{"compound": "silicon monotelluride (SiTe)", "space_group": "R3m", "system": "elements: metals", "method": "r2SCAN+rVV10", "energy of the cheapest swap of two unlike atoms [eV]": 0.22}
{"compound": "GeAsSe", "space_group": "Pnna", "method": "r2SCAN+rVV10", "energy of the cheapest swap of two unlike atoms [eV]": 1.13}
{"compound": "BiSc6S3", "space_group": "P2_1/m", "method": "r²SCAN", "energy of the cheapest swap of two unlike atoms [eV]": 2.42}
{"compound": "Cu2ZnSiTe4", "space_group": "I-4", "system": "elements: metals", "method": "r²SCAN", "energy of the cheapest swap of two unlike atoms [eV]": 0.19}
{"compound": "Ag2AlBSe4", "space_group": "I-4", "method": "r2SCAN+rVV10", "energy of the cheapest swap of two unlike atoms [eV]": 0.28}
{"compound": "CaMgSb2", "space_group": "Pnma", "method": "r2SCAN+rVV10", "remark": "another defect is cheaper", "energy of the cheapest swap of two unlike atoms [eV]": 2.11}
{"compound": "BaSn2P2", "space_group": "R-3m", "method": "r2SCAN+rVV10", "energy of the cheapest swap of two unlike atoms [eV]": 1.29}
{"compound": "Zr4Cu2N", "space_group": "Fd-3m", "method": "r²SCAN", "energy of the cheapest swap of two unlike atoms [eV]": 1.39}
{"compound": "Bi2SnSe4", "space_group": "R-3m", "method": "r2SCAN+rVV10", "energy of the cheapest swap of two unlike atoms [eV]": 0.30}
{"compound": "MnPd5", "space_group": "P-62m", "method": "r²SCAN", "energy of the cheapest swap of two unlike atoms [eV]": 0.14}
{"compound": "Fe6AlSi", "space_group": "P4/mmm", "method": "r²SCAN", "energy of the cheapest swap of two unlike atoms [eV]": 0.08}
{"compound": "RbCuMnTe2", "space_group": "I-4m2", "method": "r2SCAN+rVV10", "energy of the cheapest swap of two unlike atoms [eV]": 0.31}
{"compound": "SiAs4Se8", "space_group": "F-43m", "method": "r2SCAN+rVV10", "energy of the cheapest swap of two unlike atoms [eV]": 1.02}
{"compound": "Rb2SiAs2", "space_group": "Ibam", "method": "r²SCAN", "energy of the cheapest swap of two unlike atoms [eV]": 2.49}
{"compound": "AgZnGaSe3", "space_group": "Cm", "method": "HSE", "energy of the cheapest swap of two unlike atoms [eV]": 0.21}
{"compound": "Co3Al2B2", "space_group": "Cmmm", "method": "r²SCAN", "energy of the cheapest swap of two unlike atoms [eV]": 2.21}